Simulation summary

LDA on r2SCAN+rVV10 geometries predicts that a free-standing HfO2 slab (parent phase: tetragonal P42/nmc, orientation: (101), cation layers: 5) (5 adsorbed H2O per face per 45 Å² surface unit cell, indices based on a 3.6 × 3.6 × 5.2 Å unit cell) (remark: the same calculation in r2SCAN+rVV10 missed its lab check; the bare film is only metastable; it may have no barrier to the lower form; only metastable) has an energy change from the bare film (per H2O taken up, negative if favorable) of -1.433 eV. r2SCAN+rVV10 gives a free-standing (001) slab of polar orthorhombic (Pca21) Hf0.5Zr0.5O2 with 6 cation layers (polar axis: c, cation order: alternating Hf/Zr planes, NH3 uptake per face: 1 per 26 Å² cell, face labels: by as-cut polarization) (remark: not checked against measurements; the film left that phase as it relaxed, and what it became depends on the search; rough, as the bare film leaves this phase) an energy change from the bare film (per NH3 taken up, negative if favorable) of -1.115 eV. LDA on r2SCAN+rVV10 geometries gives a free-standing (101) slab of polar orthorhombic (Pca21) ZrO2 with 6 cation layers (polar c axis, 1 O²⁻ moved from the negative face to the positive face per 1×2 surface supercell of 74 Å²) (remark: not checked against measurements; the bare film is only metastable) an energy change from the bare film (per pair of charges put on the faces, negative if favorable) of -0.702 eV.